r²SCAN gives BaIn3Sn in Cmcm a Re εr at 633 nm wavelength of -0.28 and an imaginary permittivity ε″ at 633 nm of 27.

r²SCAN predicts that YHfCu in Cmcm has a N(EF) with SOC of 0.66 per eV per atom and a cohesive energy including spin-orbit coupling of 4.77 eV/atom.

r²SCAN gives GaMo4Se4S4 in F-43m a size of the Mo NMR quadrupolar coupling CQ of 1.52 MHz, a highest-frequency Mo NQR line of 0.438 MHz, an EFG tensor eigenvalue Vzz for Se of 11.3 ×10²¹ V/m², an electric field gradient asymmetry η at the selenium nucleus of 0.05, an EFG tensor eigenvalue Vzz for S of -4.83 ×10²¹ V/m² and an electric field gradient asymmetry η at the sulfur nucleus of 0.22.

HSE gives SrGdAgSe2S in Cmcm a theoretical smallest direct gap of 2.63 eV.

r²SCAN gives YAg5Al7 in Imm2 a theoretical energy band gap of 0.00 eV.

r2SCAN+rVV10 gives Sr2ZnBi5 in I4mm an imaginary dielectric function ε2 (interband only) at 3 eV of 8.7 and an imaginary dielectric function ε2 (interband only) at 5 eV of 5.5.

r²SCAN gives UOs2Si2 in I4/mmm an E_form of -0.68 eV/atom.

r2SCAN+U predicts that Li3BiMnO6 in C2 has a mh at 15° to [001] of 9.6 mₑ and a mh* perpendicular to that direction of 18 mₑ.

r2SCAN+U predicts that quadruple perovskite SmCu3Fe4O12 has a modulus of rigidity of 104 GPa, an elastic modulus of 268 GPa, a Poisson ratio (ν) of 0.29, a mass density of 6.24 g/cm^3, an inverse volume compressibility of 210 GPa and a universal anisotropic index of 0.00.

r2SCAN+U predicts that Sr3Ni2O6 in I4/mmm has a volume of 13.2 Å3/atom.

r²SCAN predicts that AgGaCr2O8·2H2O in P-1 has an energy above hull (E_hull) of 0.0 meV/atom, an atomization energy per atom of 4.26 eV/atom and a mass density of 3.93 g/cm^3.

r2SCAN shifted to the HSE06 gap gives CaMgNbO4F in C2/c a zero-frequency electronic refractive index of 1.81, an electronic part of the relative permittivity (εel) of 3.27, a refractive index n (λ = 589 nm) of 1.84, a long-wavelength Δn of 0.032, a birefringence at 589 nm of 0.033 and an Abbe number Vd of 43.